[r²SCAN+D3(BJ)] CsLuTe2 (R-3m) (remark: doubtful: it includes the strain energy of another functional's geometry): E_form = -1.58 eV/atom
[GGA-PBEsol] LiTiRhPb (F-43m): average volume per atom = 15.8 A^3/atom
[HSE06] AlCTa2 (R3m), using the Ta2InC cell parameters: near-Fermi-level density of states (DOS, window half-width ≈ 0.2 eV) = 0.316 states/eV per atom, average v_F = 6.241 10⁵ m/s
[WC] AlPt (Pmma): near-Fermi-level density of states (DOS, window half-width ≈ 0.4 eV) = 0.322 states/eV per atom
[HSE06] double perovskite Br6Cs2LuNa: calculated energy gap = 5.56 eV
[r²SCAN] RbVTe3 (C2221): Debye temperature (elastic) = 135.5 K
[GGA-PBEsol] ordered Al0.25In0.75Sb (P-43m): average volume per atom = 33.1 A^3/atom
[GGA-PBEsol] CdPbSn2Te4 (P2/m): lowest optical-branch frequency at the BZ center (negative for an imaginary mode) = 26.32 1/cm